First-principles data

formula; symmetry; theory; remark; energy of mixing from GaSe and GaS in the P-6m2 structure [meV/atom]
Ga4Se3S; Cm, #8; BLYP+D3(BJ); doubtful: it includes the strain energy of another functional's geometry; 5.671